Computed values

## monoclinic HfO₂ [No. 14], substitutional Ru on the Hf site, charge +1, spin 3/2, about C1 symmetry, nucleus: Ru with 6 O at 1.87 to 2.06 Å, part of the defect and with the most spin
PBEsol on HSE06 geometries results
remark: not checked against measurements
quadrupole coupling eQVzz/h of ¹⁰¹Ru: 49.9 MHz